Task: estimate the r²SCAN result for Ag₃Pd₆Te (C2/m, no. 12) (temperature: 300).
Answer: share of the heat-carrying phonons' scattering that is by four-phonon collisions at 300 K by the Boltzmann equation in r2SCAN 16.1 % and free path beyond which half of the heat is carried at 300 K by the Boltzmann equation in r2SCAN 2.2 nm

Task: estimate the Boltzmann equation in r2SCAN result for BeMgSi₂P₄ (I4̄, no. 82).
Answer: share of the lattice thermal conductivity that is tunnelling between modes at 300 K by the Boltzmann equation in r2SCAN 0.25 %, ratio of the best direction's lattice thermal conductivity to the worst's at 300 K by the Boltzmann equation in r2SCAN 1.04, lattice thermal conductivity in its worst direction at 300 K by the Boltzmann equation in r2SCAN 35.92 W/(m K), mean width of the phonons, as a share of their frequency, at 300 K by the Boltzmann equation in r2SCAN 0.41 % and mean lattice thermal conductivity at 300 K by the Boltzmann equation in r2SCAN 36.36 W/(m K)